MoOCl3 (P21/c): theory against experiment

Density: calculated: r²SCAN+U+rVV10 3.17 g/cm³; r²SCAN+rVV10 3.19 g/cm³ | lab: 3.151 g/cm³ (monoclinic, single crystal, X-ray density, X-ray diffraction)